Computed values

According to ωB97M-V/SMD//B3LYP-D4, the aqueous cleavage of the Si-N bond of Si(OSi(OH)3)(OH)2-NHSiH3 (a cluster model of nitride with silica on it) by HF with H3PO4 (3 additional explicit water molecules, 1 M preassociated etchant, associative pathway) (remark: this method missed its lab check; ωB97M-V's Si-N barriers are far below those from measured etch rates) has a gas-phase electronic contribution to the activation free energy at 25 °C of -100.2 kJ mol⁻¹, an implicit solvation contribution to the free energy barrier at 25 °C of 39.6 kJ mol⁻¹, a ΔZPVE term in ΔG‡ (25 °C) of 19.6 kJ mol⁻¹, a thermal contribution to the activation enthalpy (excluding zero-point energy) at 25 °C of -6.2 kJ mol⁻¹ and a −TΔ‡S (25 °C) of 71.3 kJ mol⁻¹.
At the ωB97M-V/SMD//B3LYP-D4 level, the Si(NHSiH₃)₂(NH₂)-NHSiH₃ + N(CH₃)₄⁺/OH⁻ reaction in water (Si–N cleavage, silicon nitride cluster model) (3 additional explicit water molecules, 1 M preassociated etchant, associative pathway) (remark: this method missed its lab check; ωB97M-V's Si-N barriers are far below those from measured etch rates) shows a gas-phase electronic contribution to the activation free energy at 25 °C of -78.7 kJ mol⁻¹, an implicit solvation contribution to the free energy barrier at 25 °C of 52.8 kJ mol⁻¹, a ΔZPVE term in ΔG‡ (25 °C) of 11.5 kJ mol⁻¹, a thermal contribution to the activation enthalpy (excluding zero-point energy) at 25 °C of -1.7 kJ mol⁻¹ and a −TΔ‡S (25 °C) of 61.1 kJ mol⁻¹.
According to ωB97M-V/SMD//B3LYP-D4, the wet-etch step in which H₃PO₄ in water breaks the Ga-Sb bond of the GaSb cluster model GaCl₂(H₂O)-SbH₂ (3 extra explicit H2O, [etchant] = 1 M, incoming ligand coordinates to the metal first) (remark: this method missed its lab check; the metal has fewer neighbors than in many solids, so may react far more easily than its film; the metal may hold too few waters; ωB97M-V's barriers on metals are below measured ones) has a gas-phase electronic contribution to the activation free energy at 25 °C of 117.1 kJ mol⁻¹, an implicit solvation contribution to the free energy barrier at 25 °C of -26.9 kJ mol⁻¹, a ΔZPVE term in ΔG‡ (25 °C) of -8.2 kJ mol⁻¹, a thermal contribution to the activation enthalpy (excluding zero-point energy) at 25 °C of -2.0 kJ mol⁻¹ and a −TΔ‡S (25 °C) of 4.4 kJ mol⁻¹.
At the ωB97M-V/SMD//B3LYP-D4 level, the Si-H cleavage reaction between the NH₂O⁻ anion and the native oxide layer on Si in aqueous media (cluster model: Si(OSiH₃)₂(SiH₃)-H) (3 additional explicit water molecules, 1 M etchant, associative mechanism) (remark: this method missed its lab check) shows a gas-phase electronic contribution to the activation free energy at 25 °C of 109.4 kJ mol⁻¹, an implicit solvation contribution to the free energy barrier at 25 °C of -39.0 kJ mol⁻¹, a ΔZPVE term in ΔG‡ (25 °C) of -19.8 kJ mol⁻¹, a thermal contribution to the activation enthalpy (excluding zero-point energy) at 25 °C of -0.3 kJ mol⁻¹ and a −TΔ‡S (25 °C) of 1.5 kJ mol⁻¹.
At the ωB97M-V/SMD//B3LYP-D4 level, Hf–O bond cleavage in Hf(OH)₃-OHf(OH)₃ (HfO₂ cluster model) by HF₂⁻ and NH₄⁺ in aqueous solution (route starting with metal binding of the new group, in 1 M pre-associated etchant with 3 extra explicit solvent waters) (remark: this method missed its lab check; the metal has fewer neighbors than in many solids, so may react far more easily than its film; the metal may hold too few waters; ωB97M-V's barriers on metals are below measured ones; forms with a further bridge, which can be much lower, were left out) shows a gas-phase electronic contribution to the activation free energy at 25 °C of 54.0 kJ mol⁻¹, an implicit solvation contribution to the free energy barrier at 25 °C of -11.5 kJ mol⁻¹, a ΔZPVE term in ΔG‡ (25 °C) of 2.6 kJ mol⁻¹, a thermal contribution to the activation enthalpy (excluding zero-point energy) at 25 °C of -5.5 kJ mol⁻¹ and a −TΔ‡S (25 °C) of 13.1 kJ mol⁻¹.
According to ωB97M-V/SMD//B3LYP-D4, the reaction of water with Si(SiH₃)₃-F (a cluster model for silicon previously etched with a halogen) that breaks the Si-F bond in aqueous solution (in neat water with 6 additional explicit waters, associative route) (remark: this method missed its lab check; rough, as its top isn't a saddle) has a gas-phase electronic contribution to the activation free energy at 25 °C of 37.4 kJ mol⁻¹, an implicit solvation contribution to the free energy barrier at 25 °C of -38.7 kJ mol⁻¹ and a ΔZPVE term in ΔG‡ (25 °C) of 6.8 kJ mol⁻¹.
According to ωB97M-V/SMD//B3LYP-D4, the wet-etch reaction in which aqueous OH⁻ breaks the Si-Si bond of silicon modeled as a Si(SiH₃)F₂-SiH₃ cluster (1 extra explicit H2O, 1 M etchant, associative mechanism) (remark: this method missed its lab check; with so few waters the barrier may be far off) has a gas-phase electronic contribution to the activation free energy at 25 °C of 32.2 kJ mol⁻¹, an implicit solvation contribution to the free energy barrier at 25 °C of 14.6 kJ mol⁻¹, a ΔZPVE term in ΔG‡ (25 °C) of -5.6 kJ mol⁻¹, a thermal contribution to the activation enthalpy (excluding zero-point energy) at 25 °C of -0.4 kJ mol⁻¹ and a −TΔ‡S (25 °C) of -1.8 kJ mol⁻¹.
At the ωB97M-V/SMD//B3LYP-D4 level, the aqueous cleavage of the Si-Ge bond of SiF3-Ge(SiH3)3 (a cluster model of SiGe) by OH⁻ (3 further explicit waters, etchant at 1 mol/L, associative path) (remark: this method missed its lab check; rough, as its top isn't a saddle; ωB97M-V's barriers for Ge and SiGe are far above those from measured etch rates) shows a gas-phase electronic contribution to the activation free energy at 25 °C of -47.6 kJ mol⁻¹, an implicit solvation contribution to the free energy barrier at 25 °C of 19.8 kJ mol⁻¹, a ΔZPVE term in ΔG‡ (25 °C) of 6.4 kJ mol⁻¹, a thermal contribution to the activation enthalpy (excluding zero-point energy) at 25 °C of -0.1 kJ mol⁻¹ and a −TΔ‡S (25 °C) of 55.0 kJ mol⁻¹.
At the ωB97M-V/SMD//B3LYP-D4 level, the aqueous etching reaction in which HF acts with HCl to split the Si–N bond of Si(OH)₃-NHSi(OH)₃ (a model cluster for Si3N4) (3 additional explicit water molecules, 1 M preassociated etchant, associative pathway) (remark: this method missed its lab check; ωB97M-V's Si-N barriers are far below those from measured etch rates) shows a gas-phase electronic contribution to the activation free energy at 25 °C of -25.8 kJ mol⁻¹, an implicit solvation contribution to the free energy barrier at 25 °C of 43.1 kJ mol⁻¹, a ΔZPVE term in ΔG‡ (25 °C) of -4.3 kJ mol⁻¹, a thermal contribution to the activation enthalpy (excluding zero-point energy) at 25 °C of -2.0 kJ mol⁻¹ and a −TΔ‡S (25 °C) of 3.8 kJ mol⁻¹.
At the ωB97M-V/SMD//B3LYP-D4 level, the aqueous cleavage of the Ge-Si bond of GeH2(SiH3)-SiH3 (a cluster model of SiGe) by HF2⁻ (4 further explicit waters, etchant at 1 mol/L, direct path with no adduct) (remark: this method missed its lab check; ωB97M-V's barriers for Ge and SiGe are far above those from measured etch rates) shows a gas-phase electronic contribution to the activation free energy at 25 °C of 68.8 kJ mol⁻¹, an implicit solvation contribution to the free energy barrier at 25 °C of 45.4 kJ mol⁻¹, a ΔZPVE term in ΔG‡ (25 °C) of -4.8 kJ mol⁻¹, a thermal contribution to the activation enthalpy (excluding zero-point energy) at 25 °C of 3.1 kJ mol⁻¹ and a −TΔ‡S (25 °C) of 42.9 kJ mol⁻¹.
At the ωB97M-V/SMD//B3LYP-D4 level, the aqueous cleavage of the Si-C bond of SiF3-CH2SiH3 (a cluster model of SiC or SiCO) by water (helped by NH3) (3 additional explicit water molecules, 1 M etchant, associative mechanism) (remark: this method missed its lab check) shows a gas-phase electronic contribution to the activation free energy at 25 °C of 219.3 kJ mol⁻¹, an implicit solvation contribution to the free energy barrier at 25 °C of -71.6 kJ mol⁻¹, a ΔZPVE term in ΔG‡ (25 °C) of -14.0 kJ mol⁻¹, a thermal contribution to the activation enthalpy (excluding zero-point energy) at 25 °C of -2.0 kJ mol⁻¹ and a −TΔ‡S (25 °C) of 3.4 kJ mol⁻¹.
At the ωB97M-V/SMD//B3LYP-D4 level, the aqueous-phase scission of the Si-O linkage by OH⁻ in the Si(CH₃)(OH)₂-OSiH₃ cluster representing an organosilicate low-κ dielectric (4 additional explicit water molecules, 1 M etchant, associative mechanism) (remark: this method missed its lab check) shows a gas-phase electronic contribution to the activation free energy at 25 °C of 42.5 kJ mol⁻¹, an implicit solvation contribution to the free energy barrier at 25 °C of 11.4 kJ mol⁻¹, a ΔZPVE term in ΔG‡ (25 °C) of 2.2 kJ mol⁻¹, a thermal contribution to the activation enthalpy (excluding zero-point energy) at 25 °C of -4.8 kJ mol⁻¹ and a −TΔ‡S (25 °C) of 11.6 kJ mol⁻¹.
At the ωB97M-V/SMD//B3LYP-D4 level, the oxidative reaction of HOCl with the Si–H bond of the silicon model cluster Si(SiH₃)₃–H in aqueous medium (extra explicit H2O: 3, etchant: 1 mol/L, mechanism: one-step oxidation) (remark: this method missed its lab check; only the oxidant's O transfer was searched, and its Cl transfer may be much faster) shows a gas-phase electronic contribution to the activation free energy at 25 °C of 142.9 kJ mol⁻¹, an implicit solvation contribution to the free energy barrier at 25 °C of -45.8 kJ mol⁻¹ and a ΔZPVE term in ΔG‡ (25 °C) of -4.5 kJ mol⁻¹.
According to ωB97M-V/SMD//B3LYP-D4, the aqueous cleavage of the Ti-O bond of Ti(OH)3-OTi(OH)3 (a cluster model of TiO2) by F⁻ (3 further explicit waters, etchant at 1 mol/L, a path on which the metal first binds the new group) (remark: this method missed its lab check; the metal has fewer neighbors than in many solids, so may react far more easily than its film; the metal may hold too few waters; ωB97M-V's barriers on metals are below measured ones; forms with a further bridge, which can be much lower, were left out) has a gas-phase electronic contribution to the activation free energy at 25 °C of 161.7 kJ mol⁻¹, an implicit solvation contribution to the free energy barrier at 25 °C of -121.4 kJ mol⁻¹, a ΔZPVE term in ΔG‡ (25 °C) of -3.1 kJ mol⁻¹, a thermal contribution to the activation enthalpy (excluding zero-point energy) at 25 °C of -1.0 kJ mol⁻¹ and a −TΔ‡S (25 °C) of 3.7 kJ mol⁻¹.
At the ωB97M-V/SMD//B3LYP-D4 level, the aqueous cleavage of the Sn-O bond of Sn(CH3)(OH)2-OSn(OH)2CH3 (a cluster model of a tin-oxo resist) by F⁻ (3 extra explicit H2O, [etchant] = 1 M, incoming ligand coordinates to the metal first) (remark: this method missed its lab check; the metal has fewer neighbors than in many solids, so may react far more easily than its film; the metal may hold too few waters; ωB97M-V's barriers on metals are below measured ones; forms with a further bridge, which can be much lower, were left out) shows a gas-phase electronic contribution to the activation free energy at 25 °C of 54.8 kJ mol⁻¹, an implicit solvation contribution to the free energy barrier at 25 °C of -16.9 kJ mol⁻¹, a ΔZPVE term in ΔG‡ (25 °C) of -8.5 kJ mol⁻¹, a thermal contribution to the activation enthalpy (excluding zero-point energy) at 25 °C of 1.4 kJ mol⁻¹ and a −TΔ‡S (25 °C) of -2.8 kJ mol⁻¹.
According to ωB97M-V/SMD//B3LYP-D4, the aqueous cleavage of the Si-N bond of Si(NH2)F2-N(SiH3)2 (a cluster model of silicon nitride) by water (helped by NH3) (3 further explicit waters, etchant at 1 mol/L, associative path) (remark: this method missed its lab check; ωB97M-V's Si-N barriers are far below those from measured etch rates) has a gas-phase electronic contribution to the activation free energy at 25 °C of -46.1 kJ mol⁻¹, an implicit solvation contribution to the free energy barrier at 25 °C of 22.2 kJ mol⁻¹, a ΔZPVE term in ΔG‡ (25 °C) of 6.2 kJ mol⁻¹, a thermal contribution to the activation enthalpy (excluding zero-point energy) at 25 °C of 1.2 kJ mol⁻¹ and a −TΔ‡S (25 °C) of 50.9 kJ mol⁻¹.
According to ωB97M-V/SMD//B3LYP-D4, Si–H cleavage through H₃PO₄-assisted water attack on Si(OH)₃-H in aqueous solution (3 additional explicit water molecules, 1 M etchant, associative mechanism) (remark: this method missed its lab check) has a gas-phase electronic contribution to the activation free energy at 25 °C of 28.0 kJ mol⁻¹, an implicit solvation contribution to the free energy barrier at 25 °C of 28.2 kJ mol⁻¹, a ΔZPVE term in ΔG‡ (25 °C) of -3.5 kJ mol⁻¹, a thermal contribution to the activation enthalpy (excluding zero-point energy) at 25 °C of -2.5 kJ mol⁻¹ and a −TΔ‡S (25 °C) of 55.1 kJ mol⁻¹.
At the ωB97M-V/SMD//B3LYP-D4 level, the aqueous cleavage of the Si-O bond of Si(OH)3-OSi(OH)3 (a cluster model of SiO2) by HF (6 further explicit waters, etchant at 1 mol/L, associative path) (remark: this method missed its lab check) shows a gas-phase electronic contribution to the activation free energy at 25 °C of -65.5 kJ mol⁻¹, an implicit solvation contribution to the free energy barrier at 25 °C of 15.6 kJ mol⁻¹, a ΔZPVE term in ΔG‡ (25 °C) of 26.6 kJ mol⁻¹, a thermal contribution to the activation enthalpy (excluding zero-point energy) at 25 °C of -9.2 kJ mol⁻¹ and a −TΔ‡S (25 °C) of 77.0 kJ mol⁻¹.
At the ωB97M-V/SMD//B3LYP-D4 level, aqueous Si-Si hydrolysis in SiGe modeled as the Si(OH)₃-Si(SiH₃)(GeH₃)₂ cluster (in neat water with 3 additional explicit waters, associative route) (remark: this method missed its lab check) shows a gas-phase electronic contribution to the activation free energy at 25 °C of 17.3 kJ mol⁻¹, an implicit solvation contribution to the free energy barrier at 25 °C of 4.7 kJ mol⁻¹, a ΔZPVE term in ΔG‡ (25 °C) of 11.6 kJ mol⁻¹, a thermal contribution to the activation enthalpy (excluding zero-point energy) at 25 °C of -5.6 kJ mol⁻¹ and a −TΔ‡S (25 °C) of 55.9 kJ mol⁻¹.
At the ωB97M-V/SMD//B3LYP-D4 level, the wet-etch step in which HCl in water breaks the Ga-O bond of the Ga₂O₃ cluster model Ga(OH)F(H₂O)-OGa(OH)₂(H₂O) (route starting with metal binding of the new group, in 1 M pre-associated etchant with 3 extra explicit solvent waters) (remark: this method missed its lab check; the metal has fewer neighbors than in many solids, so may react far more easily than its film; the metal may hold too few waters; ωB97M-V's barriers on metals are below measured ones; forms with a further bridge, which can be much lower, were left out) shows a gas-phase electronic contribution to the activation free energy at 25 °C of 36.4 kJ mol⁻¹, an implicit solvation contribution to the free energy barrier at 25 °C of -6.3 kJ mol⁻¹ and a ΔZPVE term in ΔG‡ (25 °C) of 5.2 kJ mol⁻¹.
According to ωB97M-V/SMD//B3LYP-D4, Si–H cleavage through NH₃-assisted water attack on Si(OH)₃-H in aqueous solution (3 additional explicit water molecules, 1 M etchant, associative mechanism) (remark: this method missed its lab check) has a gas-phase electronic contribution to the activation free energy at 25 °C of 33.3 kJ mol⁻¹, an implicit solvation contribution to the free energy barrier at 25 °C of -17.9 kJ mol⁻¹, a ΔZPVE term in ΔG‡ (25 °C) of 6.6 kJ mol⁻¹, a thermal contribution to the activation enthalpy (excluding zero-point energy) at 25 °C of -3.7 kJ mol⁻¹ and a −TΔ‡S (25 °C) of 58.5 kJ mol⁻¹.
According to ωB97M-V/SMD//B3LYP-D4, the aqueous cleavage of the Zr-O bond of Zr(OH)3-OSi(OH)3 (a cluster model of a silicate of Zr) by HF with H3O⁺ (3 further explicit waters, etchant at 1 mol/L, its parts already together, a path on which the metal first binds the new group) (remark: this method missed its lab check; the metal has fewer neighbors than in many solids, so may react far more easily than its film; the metal may hold too few waters; ωB97M-V's barriers on metals are below measured ones; forms with a further bridge, which can be much lower, were left out) has a gas-phase electronic contribution to the activation free energy at 25 °C of 53.7 kJ mol⁻¹, an implicit solvation contribution to the free energy barrier at 25 °C of -5.7 kJ mol⁻¹, a ΔZPVE term in ΔG‡ (25 °C) of 2.9 kJ mol⁻¹, a thermal contribution to the activation enthalpy (excluding zero-point energy) at 25 °C of -4.0 kJ mol⁻¹ and a −TΔ‡S (25 °C) of 9.2 kJ mol⁻¹.
At the ωB97M-V/SMD//B3LYP-D4 level, HF₂⁻-mediated Zr–O bond cleavage in the ZrF₃-OSi(OH)₃ cluster model of zirconium silicate in aqueous solution (3 extra explicit H2O, [etchant] = 1 M, incoming ligand coordinates to the metal first) (remark: this method missed its lab check; the metal has fewer neighbors than in many solids, so may react far more easily than its film; the metal may hold too few waters; ωB97M-V's barriers on metals are below measured ones; forms with a further bridge, which can be much lower, were left out) shows a gas-phase electronic contribution to the activation free energy at 25 °C of 65.8 kJ mol⁻¹, an implicit solvation contribution to the free energy barrier at 25 °C of -35.2 kJ mol⁻¹, a ΔZPVE term in ΔG‡ (25 °C) of 2.4 kJ mol⁻¹, a thermal contribution to the activation enthalpy (excluding zero-point energy) at 25 °C of -0.9 kJ mol⁻¹ and a −TΔ‡S (25 °C) of 3.1 kJ mol⁻¹.
At the ωB97M-V/SMD//B3LYP-D4 level, the aqueous cleavage of the Si-C bond of SiF3-CH2F (a cluster model of a low-k film, as made or after a plasma) by HF (3 further explicit waters, etchant at 1 mol/L, associative path) (remark: this method missed its lab check) shows a gas-phase electronic contribution to the activation free energy at 25 °C of 199.7 kJ mol⁻¹, an implicit solvation contribution to the free energy barrier at 25 °C of -74.1 kJ mol⁻¹, a ΔZPVE term in ΔG‡ (25 °C) of -5.8 kJ mol⁻¹, a thermal contribution to the activation enthalpy (excluding zero-point energy) at 25 °C of -4.0 kJ mol⁻¹ and a −TΔ‡S (25 °C) of 10.7 kJ mol⁻¹.